DFT results

Task: estimate the r2SCANh result for Cu<sub>16</sub>ZnGa<sub>15</sub>Se<sub>16</sub>S<sub>15</sub>At (space group P1).
Answer: E<sub>form</sub> -0.7 eV per atom

Q: What does r2SCAN+rVV10 give for ZnSb<sub>2</sub>O<sub>4</sub> (space group Pnma)?
A: The E<sub>form</sub> is -1.5 eV per atom.

Task: estimate the DFT (r2SCAN) result for Zr2N2Te (space group P-3m1).
Answer: E<sub>form</sub> -1.6 eV per atom

Task: estimate the DFT (r2SCAN) result for Hf18Si11N22 (space group P-62m).
Answer: E<sub>form</sub> -1.4 eV per atom

Q: What does DFT (r2SCAN) give for Ta<sub>3</sub>BeB<sub>5</sub> (space group Amm2)?
A: The E<sub>form</sub> is -0.7 eV per atom.

Q: What does r2SCAN+rVV10 give for Sn<sub>16</sub>HTe<sub>16</sub> (space group I4mm) (no spin)?
A: The E<sub>form</sub> is -0.2 eV per atom.

Q: What does r2SCAN+rVV10 give for Sc<sub>2</sub>S<sub>3</sub> (space group Cm)?
A: The E<sub>form</sub> is -2.2 eV per atom.
In experiments on Sc2S3 (Fddd), the formation enthalpy is -1171.5 kJ/mol (298 K).

Q: What does DFT (r2SCAN) give for Nb<sub>6</sub>In<sub>3</sub>C<sub>4</sub> (space group P-6m2)?
A: The E<sub>form</sub> is -0.5 eV per atom.

Q: What does DFT (r2SCAN) give for SrCaU<sub>2</sub>O<sub>8</sub> (space group C2/m)?
A: The E<sub>form</sub> is -3.5 eV per atom.

Task: estimate the r2SCAN+rVV10 result for Cu2HgAl2Te5 (space group C222).
Answer: E<sub>form</sub> -0.3 eV per atom

Q: What does DFT (r2SCAN) give for Pt<sub>2</sub>B (space group P6<sub>3</sub>/mmc)?
A: The E<sub>form</sub> is -0.2 eV per atom.

Task: estimate the r2SCAN+rVV10 result for Na2PdSe2 (space group Cmc21).
Answer: E<sub>form</sub> -0.9 eV per atom